Calculated properties

tetragonal InNi6Te2 (I4mm)
functional: r2SCAN meta-GGA
E_f: -0.11 eV atom⁻¹

cubic SnTe2O6 (Pa-3)
functional: r2SCAN meta-GGA
volume: 17.1 Å3/atom

SrSnF6 (P42/m)
functional: r2SCAN meta-GGA
energy separation to the next conduction band at the CBM: 1.06 eV
smallest energy separation to the next band among states near the valence band maximum: 0.01 eV
mh* along the lightest direction: 3.05 mₑ
hole effective mass in the heaviest direction: 30.47 mₑ
magnitude of the exchange splitting of the valence band edge: 0.00 eV
vertical energy spacing from the valence band edge to the next band below: 0.07 eV

tetragonal Na13K2 (P4_2/mnm)
functional: r2SCAN meta-GGA
shear modulus G: 2 GPa
elastic modulus (E): 5 GPa

tetragonal Pd4LaBaGe2Si2 (P4/mmm), (001) slab, another cut
functional: r2SCAN meta-GGA
surface energy: 0.85 J/m²

cubic Hf3ScP4 (Pm-3m), compare: mixture
functional: LDA against the same mixture relaxed again
ΔE_LDA vs. competing-phase mixture: 37 meV atom⁻¹

monoclinic AlAsO4 (aluminum arsenate) (P2_1/c)
functional: r2SCAN meta-GGA
electronic contribution to the dielectric constant from r2SCAN: 2.97

rhombohedral Ni2NaO4 (R-3m)
functional: r2SCAN+U
maximum local magnetic moment: 1.65 μ_B
magnetization: 0.00 T
energy of the lowest non-ferromagnetic order relative to the ferromagnetic state: -4.3 meV per magnetic atom

hexagonal W3TaN6 (P6_3/mcm)
functional: r2SCAN meta-GGA
volumetric mass density: 12.14 g/cm³
energy relative to competing phases: -30 meV atom⁻¹
cohesive energy Ec: 6.84 eV atom⁻¹
density of states at the Fermi level: 0.15 per eV per atom

rhombohedral ReCu2Cl6 (R-3), (0001) slab, slab: large
functional: the study of adsorption in HSE06 (starting from r2SCAN+rVV10's structures)
adsorption energy E_ads of CO calculated with the HSE06 hybrid functional: -0.51 eV

monoclinic ordered Ba1.5Sr0.5Ge (P2_1/m), (100) slab
functional: r2SCAN meta-GGA
ionisation energy: 1.65 eV

monoclinic TaPaNa2O6 (P2_1/c)
functional: r2SCAN meta-GGA
self-trapping energy EST for electrons: 0.89 eV
self-trapped electron level depth: 1.77 eV
small electron polaron binding energy on a metal or metalloid site: 0.89 eV

hexagonal Fe3Ta4 (P6/mmm)
functional: r2SCAN meta-GGA
volumetric mass density: 14.12 g/cm³
energy relative to competing phases: 17 meV atom⁻¹
cohesive energy Ec: 6.61 eV atom⁻¹
density of states at the Fermi level: 0.72 per eV per atom

tetragonal MoO2 (molybdenum dioxide) (I4/m)
functional: r2SCAN meta-GGA
net spin moment: 0.00 μB per atom

orthorhombic AuRuNb (Pmma)
functional: r2SCAN meta-GGA
incompressibility: 194 GPa

monoclinic TiMnO4 (P2_1/c)
functional: HSE06 hybrid DFT
calculated VBM–CBM gap: 2.46 eV

Li8Hf3TiN8 (P3m1)
functional: r2SCAN meta-GGA
calculated VBM–CBM gap: 1.67 eV

triclinic Cu5SbSiS7 (P1)
functional: r2SCAN meta-GGA
E_f: -0.41 eV atom⁻¹

tetragonal Ga24In7AuP32 (P-42m)
functional: r2SCANh
E_f: -0.45 eV atom⁻¹

cubic K2S (potassium sulfide) (Fm-3m)
functional: r2SCAN+rVV10
incompressibility: 21 GPa

triclinic Al3Be12Mg12Si22P47 (P1)
functional: LAK
E_f: -0.42 eV atom⁻¹

monoclinic BiHSe2O6 (Cc)
functional: r2SCAN meta-GGA
electronic contribution to the dielectric constant from r2SCAN: 3.80

triclinic Ti2YCeBa2N6 (P-1)
functional: r2SCAN meta-GGA
remark: the magnetic order is undecided
net spin moment: 0.08 μB per atom

B20 rhodium silicide (P2_13), H interstitial defect (H_i)
functional: r2SCAN meta-GGA
binding energy (BE) of one additional H atom: -1.10 eV
excess volume of the cell with one added H atom over the pristine cell: 3.0 Å3